Computed values

the reaction IrCl(CO)3* → Ir(CO)3* + Cl* on Ir(111) precovered with 6.8 Cl per nm², 1.03 nm² cell / harmonic transition-state theory on r2SCAN+rVV10//rev-vdW-DF2 (remark: the same calculation in rev-vdW-DF2 missed its lab check on clean surfaces' barriers; the barrier may be too high, as the path starts above the reactants' lowest state; the saddle has no imaginary mode on a rigid slab; may be too fast, as any rise to the separated fragments isn't counted) / log10 k_fwd (s⁻¹) at 200 °C 5.7 / log10 k_fwd (s⁻¹) at 300 °C 7.0 / log10 k_fwd (s⁻¹) at 400 °C 7.8 / log10 of the reactive uptake coefficient at 300 °C, excluding site blocking by the layer 0.0
breakdown of RuCl2(CO)3* into RuCl2(CO)2* and CO* on an Ru(0001) surface carrying a preadsorbed B layer of 23.6 atoms per nm², 1.02 nm² cell / harmonic transition-state theory on rev-vdW-DF2 (remark: this method missed its lab check on clean surfaces' barriers; the surface itself rearranges; the layer has a lower arrangement that the search missed; the barrier may be too high, as the path starts above the reactants' lowest state; the saddle has no imaginary mode on a rigid slab; the search may have missed a lower arrangement of the layer; a lower path, on which other bonds change too, may exist; may be too fast, as any rise to the separated fragments isn't counted) / log10 k_fwd (s⁻¹) at 200 °C 7.2 / log10 k_fwd (s⁻¹) at 300 °C 8.1 / log10 k_fwd (s⁻¹) at 400 °C 8.7
RhCl(PF3)2* → Rh(PF3)2* + Cl* on Rh(211) already carrying 4.5 × 10¹⁴ Si adatoms/cm², 1.78 nm² cell / harmonic transition-state theory on rev-vdW-DF2 (remark: this method missed its lab check on clean surfaces' barriers; a bond is so stretched that an adsorbate may be little more than its pieces; it may split as it lands; the barrier may be far too high, as the path may not begin at the reactant's lowest pose; the barrier may be far too high, as the top wasn't joined to the reactant; no saddle, as the path falls straight to the products; may be too fast, as any rise to the separated fragments isn't counted) / log10 k_fwd (s⁻¹) at 200 °C 9.4 / log10 k_fwd (s⁻¹) at 300 °C 10.0 / log10 k_fwd (s⁻¹) at 400 °C 10.3